First-principles data

* Cd<sub>3</sub>ZnTe<sub>2</sub>Se<sub>2</sub> (Cmm2), (010) biaxial strain, ε = -0.5%: GGA-PBE electron effective mass 0.05 electron masses